First-principles data

cubic Sr2LuPO6 in Fm-3m, no. 225, initial space group: Fm-3m by DFT-r2SCAN => a-axis lattice constant 7.773 angstrom, crystallographic density D_x 6.750 g/cc, average nearest-neighbour interatomic distance 1.976 angstrom, shortest distance between lutetium and a neighbouring atom 2.160 angstrom
orthorhombic PbCdSn2Se4 in Pmmm, no. 47 by DFT-r2SCAN => a-axis lattice constant 4.196 angstrom, b 6.034 angstrom, length of lattice vector c 8.435 angstrom, crystallographic density D_x 6.787 g/cc, average nearest-neighbour interatomic distance 2.926 angstrom, minimum first-shell coordination distance d_min of Sn 2.944 angstrom